Simulation summary

[LAK ΔSCF on r²SCAN geometries] a-InZnO (In:Zn = 1:5), O atom (neighbours Zn at 2.03 Å (which has 3 O), Zn at 2.03 Å (5 O), Zn at 2.05 Å (4 O), Zn at 2.10 Å (4 O), Zn at 2.23 Å (5 O); 2.54 Å from the defect) at interstitial H (charge -1; as H on metal; nearest metals Zn at 1.6 Å, Zn at 1.7 Å, Zn at 2.4 Å, Zn at 2.6 Å and Zn at 3.1 Å) (remark: not checked against measurements; a learned potential made the glass; usually not the lowest form at this charge; without the cell's charged background, about 0.2 eV higher per unit of positive charge): O 1s core-level binding energy shift relative to the O average in the defect-free film = -0.51 eV
[r²SCAN+rVV10] Ce-substituted Hf₀.₅Zr₀.₅O₂ with the tetragonal P42/nmc structure and an Ce cation fraction of 12.5%, film constrained in plane to the (001) net of the polar phase, biaxially strained by -2%, own lowest-energy orientation, alloy modeled by one Hf₁₄Zr₁₄Ce₄O₆₄ SQS (remark: not checked against measurements): average high-frequency dielectric constant ε∞ = 5.21